According to r2SCAN, KAg2InF6 (P21/c) has a m*_DOS (electrons) of 0.52 m_0, an effective density of states at the conduction band edge at 300 K of 9.3e+18 cm^-3, an energy separation to the next conduction band of 2.06 eV, a hole effective mass m_p* of 10 m_0, a valence band DOS mass of 13 m_0 and a valence-band effective DOS at 300 K of 1.2e+21 cm^-3.
At the r2SCAN level, CdFPSr (P4/nmm) shows a m*_DOS (electrons) of 0.28 m_0, an effective density of states at the conduction band edge at 300 K of 3.7e+18 cm^-3, an energy separation to the next conduction band of 0.23 eV, a hole effective mass m_p* of 0.60 m_0, a valence band DOS mass of 3.5 m_0 and a valence-band effective DOS at 300 K of 1.6e+20 cm^-3.
According to r2SCAN, BrILi5N (Imm2) has a m*_DOS (electrons) of 0.36 m_0, an effective density of states at the conduction band edge at 300 K of 5.4e+18 cm^-3, an energy separation to the next conduction band of 1.71 eV, a hole effective mass m_p* of 7.0 m_0, a valence band DOS mass of 12 m_0 and a valence-band effective DOS at 300 K of 1e+21 cm^-3.
At the r2SCAN level, H3KO8Se2 (P21/c) shows a m*_DOS (electrons) of 0.73 m_0, an effective density of states at the conduction band edge at 300 K of 1.6e+19 cm^-3, an energy separation to the next conduction band of 0.50 eV, a hole effective mass m_p* of 23 m_0, a valence band DOS mass of 18 m_0 and a valence-band effective DOS at 300 K of 1.9e+21 cm^-3.